formula  space group  case  functional  remark  isotropic part of the ⁷⁵As hyperfine interaction [MHz]  axial component T of the As-75 hyperfine tensor (A∥ = a$_{iso}$ + 2T) [MHz]
zinc-blende GaAs  F-43m  vacancy of As, charge 0, spin 1/2, about Cs symmetry, nucleus: As with 4 Ga at 2.44 to 2.48 Å, 2.48 Å from the atom with the most spin, mean of 2 alike  DFT-HSE06  this charge is never the stable one; the isotropic part lacks core polarization; in a test radical the isotropic part was over 25% off the all-electron value  124  17.4
α-quartz O$_2$Si  -  As atom occupying a Si lattice site (AsSi), charge 0, spin 1/2, about C2 symmetry, nucleus: As with 4 O at 1.74 to 1.82 Å, part of the defect and with the most spin  PBEsol on HSE06 geometries  this charge is never the stable one; the isotropic part lacks core polarization; in a test radical the isotropic part was over 25% off the all-electron value  3877  67.6
diamond cubic Si  Fd-3m  As on Si's site next to interstitial N, charge +1, spin 1/2, about C1 symmetry, nucleus: As with 4 Si at 2.40 to 2.42 Å, part of the defect, 4.57 Å from the atom with the most spin  DFT-HSE06  this charge is never the stable one; rough, as it's sensitive to the k-mesh; the isotropic part lacks core polarization; in a test radical the isotropic part was over 25% off the all-electron value  3.42  1.92
4H-CSi  -  H–As defect pair (H$_{\mathrm{i}}$–As$_{\mathrm{Si}}$), 4H polytype, charge +1, spin 1/2, on the quasi-cubic site of Si, about Cs symmetry, nucleus: As with 3 C at 1.92 Å, part of the defect and with the most spin  DD-PBE0 on HSE06 geometries  this charge is never the stable one; the isotropic part lacks core polarization  1540  152